Calculated properties

Q: What does GGA-PBEsol give for the band of the antisymmetric Ru-N stretch of NH2 bonded to two Ru (one mode per cell) at the reacting site before the step NH2* → NH* + H* (earlier: NH2 is adsorbed alone) on bare Ru(0001) (1.0 nm² cell) (remark: such values missed their lab check in r2SCAN+rVV10)?
A: The harmonic wavenumber is 346 cm-1.

Q: What does rev-vdW-DF2 give for the band of the symmetric Hf-Cl stretch of Cl bonded to Hf (one mode per cell) at the reacting site after the step O-H* + HfCl4 → O-HfCl3* + HCl on β-Si3N4(0001) (OH: 6.0 nm⁻², NH: 6.0 nm⁻²) (1.5 nm² supercell) (remark: such values missed their lab check in r2SCAN+rVV10; the product may have lower forms; less sure, as it couples to atoms that were held)?
A: The harmonic wavenumber is 364 cm-1.

Task: estimate the HSE06 at r2SCAN's lattice result for a pair made of Si substituting for Sb and Te substituting for Sb in gallium(III) antimonide-I (charge 0, Cs symmetry, local vibrational mode: the 2nd highest of 3).
Answer: harmonic wavenumber (64-site cell, one k-point) 369 cm-1

Q: What does r2SCAN+rVV10 give for the band of the skeletal bend at Si bonded to three F and Ir (the lower in wavenumber of 2 such; 2 modes per cell) at the reacting site before the step F* + SiF3* → SiF4 (earlier: SiF4 dissociates at its bond to F) on bare (111)-oriented Ir (1.0 nm² supercell) (remark: such values missed their lab check in r2SCAN+rVV10)?
A: The harmonic wavenumber (intensity-weighted mean) is 314 cm-1.

Task: estimate the HSE result for a pair made of substitutional Al and a F interstitial defect in α-germanium (at the measured lattice, charge 0, C1 but nearly Cs symmetry, local vibrational mode: the 3rd highest of 4, an asymmetric Ge-Al-Ge stretch) (remark: the cell may be too small).
Answer: harmonic wavenumber (64-site cell, one k-point) 401 cm-1

Q: What does GGA-PBEsol give for the band of the O-H stretch of hydrogen-bonded OH bonded to Si (one mode per cell) at the reacting site after the step O-SiMe3* + HfCl4 → O-HfCl3* + SiMe3Cl (earlier: SiMe3(NMe2) binds at O-H and loses NMe2 as HNMe2) on α-cristobalite SiO2(101) surface with 4.9 single silanol groups per nm² (1.6 nm² supercell) (remark: such values missed their lab check in r2SCAN+rVV10; the product may have lower forms)?
A: The harmonic wavenumber is 3442 cm-1.

Q: What does rev-vdW-DF2 give for the band of the bend of SiH bonded to three Si (2 modes per cell) at the reacting site after the step SiH2Cl2(g) → SiHCl2* + H* (at an adatom and the nearest rest atom (bare Si and bare Si)) on bare Si(111)-2×2 with adatoms (1.5 nm² supercell) (remark: the product may have lower forms)?
A: The harmonic wavenumber (intensity-weighted mean) is 602 cm-1.

Task: estimate the r2SCAN+rVV10 result for a gain peak (mostly the Mo-O stretch of O bonded to Mo) in the infrared difference spectrum (after less before, reacting groups only, field normal to the surface, 20 cm-1 line width) of the step O-H* + MoO2Cl2 → O-MoO2Cl* + HCl on hydroxylated monoclinic ZrO2(001), with 7.5 bridging OH per nm² (1.1 nm² cell) (remark: such values missed their lab check in r2SCAN+rVV10; the product may have lower forms).
Answer: harmonic wavenumber 996 cm-1

Task: estimate the rev-vdW-DF2 result for the band of the bend of OH bonded to two Al (mixed with the Al-O stretch of OH bonded to two Al; the 3rd highest in wavenumber of 4 such; 2 modes per cell) at the reacting site after the step O-H* + Hf(MeCp)2Me(OMe) → O-Hf(MeCp)2(OMe)* + CH4 on hydroxylated (0001) surface of α-Al2O3 at a bridging OH coverage of 15.3 nm⁻² (1.4 nm² supercell) (remark: such values missed their lab check in r2SCAN+rVV10; the product may have lower forms; less sure, as it couples to atoms that were held).
Answer: harmonic wavenumber (intensity-weighted mean) 672 cm-1

Task: estimate the r²SCAN result for P on N's site next to P on N's site in wurtzite GaN [P63mc] (charge +2, Cs symmetry, local vibrational mode: the 2nd highest of 4, in a phonon gap) (remark: its lab check passed, but had no case like this).
Answer: harmonic wavenumber 448 cm-1

Task: estimate the GGA-PBEsol result for the band of the Mo-Cl stretch of Cl bonded to Mo (mixed with the Al-Cl stretch of Cl bonded to Al and Mo; one mode per cell) at the reacting site after the step MoO2Cl2 → MoO2Cl* + Cl* on bare (111)-oriented Al (1.1 nm² supercell) (remark: such values missed their lab check in r2SCAN+rVV10; the product may have lower forms).
Answer: harmonic wavenumber 376 cm-1

Task: estimate the r2SCAN+rVV10 result for a gain peak (mostly the scissor of NH2 bonded to two Mo) in the infrared difference spectrum (after less before, reacting groups only, field normal to the surface, 20 cm-1 line width) of the step N2H4 → NH2* + NH2* (N2H4 dissociates at its N-N bond) on bare Mo(110) (1.1 nm² cell) (remark: such values missed their lab check in r2SCAN+rVV10; the product may have lower forms).
Answer: harmonic wavenumber 1535 cm-1

Task: estimate the RPBE at r2SCAN's lattice result for a pair made of Al substituting for Zn and Li substituting for Zn in wurtzite zinc monoxide [P6_3mc] (charge 0, Cs symmetry, local vibrational mode: the 2nd highest of 10) (remark: its lab check passed, but had no case like this).
Answer: harmonic wavenumber 687 cm-1

Task: estimate the r2SCAN+rVV10 result for the band of the torsion of SH2 bonded to Zn (one mode per cell) at the reacting site after the step S-H* + MoO2Cl2 → S-MoO2Cl* + HCl on (110) face of zinc-blende ZnS covered with one H2S per outermost zinc atom, with one in three molecules dissociated into SH and H (1.2 nm² supercell) (remark: the product may have lower forms; less sure, as it couples to atoms that were held).
Answer: harmonic wavenumber 306 cm-1 and harmonic wavenumber with D in place of H 223 cm-1

Q: What does GGA-PBEsol give for the band of the bend of OH bonded to two Hf (the 3rd highest in wavenumber of 5 such; 2 modes per cell) at the reacting site after the step O-H* + TiCl4 → O-TiCl3* + HCl on hydroxylated monoclinic HfO2(-111), with 2.3 terminal OH and 2.3 bridging OH per nm² (1.3 nm² cell) (remark: such values missed their lab check in r2SCAN+rVV10; the product may have lower forms)?
A: The harmonic wavenumber (intensity-weighted mean) is 988 cm-1.

Task: estimate the HSE06 at r2SCAN's lattice result for Y on Al's site next to interstitial N in wurtzite AlN [P63mc] (charge -1, Cs symmetry, local vibrational mode: the highest of 2).
Answer: harmonic wavenumber 1175 cm-1

Task: estimate the r²SCAN result for a pair made of a vacant Cu site and a H interstitial defect in cuprite (red copper oxide) (charge 0, C3v symmetry, local vibrational mode: the 2nd highest of 5, a bend or wag of H across its bond to O, 2-fold degenerate) (remark: may depend on the cell's size and k-points).
Answer: harmonic wavenumber 1153 cm-1 and harmonic wavenumber (D in place of the defect's H) 837 cm-1

Q: What does r2SCAN+rVV10 give for the band of the antisymmetric C-H stretch of CH3 bonded to Si (6 modes per cell) at the reacting site after the step SiMe3(NMe2) → SiMe3* + NMe2* on bare (111)-oriented Au (1.2 nm² supercell) (remark: such values missed their lab check in r2SCAN+rVV10; the real surface's full reconstruction is left out; the product may have lower forms)?
A: The harmonic wavenumber (intensity-weighted mean) is 3077 cm-1, the anharmonic wavenumber (Morse estimate) is 2948 cm-1 and the harmonic wavenumber with D in place of H is 2275 cm-1.

Task: estimate the HSE06 at r2SCAN's lattice result for a pair made of B substituting for Si and a C-on-Si antisite in 4H-carborundum (4H polytype, charge 0, C1 symmetry, local vibrational mode: the 2nd highest of 5 found about its light atoms, mostly of atoms other than the defect's C and B, in a phonon gap) (remark: its lab check passed, but had no case like this; further local modes may be missing).
Answer: harmonic wavenumber 715 cm-1

Task: estimate the rev-vdW-DF2 result for the band of the skeletal bend at C bonded to As and three C (mixed with the C-As stretch of AsH bonded to Al and C; bend of AsH bonded to Al and C; the higher in wavenumber of 2 such; one mode per cell) at the reacting site after the step AsH2C(CH3)3(g) → AsHC(CH3)3* + H* (at two bonded surface atoms (bare Al and bare As)) on clean AlAs(110) (1.4 nm² supercell) (remark: the product may have lower forms).
Answer: harmonic wavenumber 507 cm-1

Q: What does PBEsol at r2SCAN's lattice give for interstitial C in C [Fd-3m] (charge -2, Cs symmetry, local vibrational mode: the 3rd highest of 3 found about its light atoms) (remark: the structure may be metastable in r2SCAN)?
A: The harmonic wavenumber is 1450 cm-1.

Task: estimate the HSE result for a pair made of P substituting for Se and Re substituting for W in 2H-tungsten(IV) selenide (2H polytype, at the measured lattice, charge 0, Cs symmetry, local vibrational mode: the 2nd highest of 3).
Answer: harmonic wavenumber 342 cm-1

Q: What does r2SCAN+rVV10 give for a gain peak (mostly the N-H stretch of weakly hydrogen-bonded NH bonded to three Ti) in the infrared difference spectrum (after less before, reacting groups only, field normal to the surface, 20 cm-1 line width) of the step N-H* + MoO2Cl2 → N-MoO2Cl* + HCl on (111) surface of TiN with every site of the next N layer taken by NH (0.9 nm² supercell) (remark: such values missed their lab check in r2SCAN+rVV10; an idealized termination; the product may have lower forms)?
A: The harmonic wavenumber is 3467 cm-1.

Q: What does GGA-PBEsol give for the band of the Si-H stretch of SiH bonded to two Ge and Si (2 modes per cell) at the reacting site before the step H* + H* → H2(g) (at the two atoms of one dimer (Si-H and Si-H)) on otherwise clean Si0.25Ge0.75(001)-2×1 (2.5 nm² supercell)?
A: The harmonic wavenumber (intensity-weighted mean) is 2092 cm-1.